Calculated properties

[scalar-relativistic Hartree-Fock] an isolated pair of neutral N and Ir atoms, lowest electronic state found, head-on collision, by centre-of-mass energy (remark: not checked against measurements): distance of closest approach at 300 eV = 0.668 Å, distance of closest approach at 1000 eV = 0.4671 Å, distance of closest approach at 3000 eV = 0.3147 Å
[scalar-relativistic LDA] pair of neutral Al and Sc atoms in vacuum, lowest state found, head-on (180° c.m. scattering), c.m. energies (remark: not checked against measurements): distance of closest approach at 1000 eV = 0.4254 Å, distance of closest approach at 3000 eV = 0.2684 Å
[scalar-relativistic Hartree-Fock] pair of neutral Ta and Bi atoms in vacuum, lowest state found, head-on (180° c.m. scattering), c.m. energies (remark: not checked against measurements): distance of closest approach at 300 eV = 1.041 Å, distance of closest approach at 1000 eV = 0.787 Å, distance of closest approach at 3000 eV = 0.592 Å
[scalar-relativistic CCSD(T)] pair of neutral Sc and Os atoms in vacuum, lowest state found, head-on (180° c.m. scattering), c.m. energies (remark: not checked against measurements): distance of closest approach at 300 eV = 0.842 Å, distance of closest approach at 1000 eV = 0.624 Å